Simulation summary

Crystal	Symmetry	Method	E_f [eV/atom]
Ca2FeMn3	#5	r2SCAN	0.19
Cr3MoS6	#148	r2SCAN	-0.95